DFT results

DFT (PBE) run on LuSc2TaO7 in C2221, #20 (remark: doubtful: it includes the strain energy of another functional's geometry) finished: Lu3TaO7–Sc3TaO7 mixing energy (C2221 endmembers as reference) = -24.16 meV atom⁻¹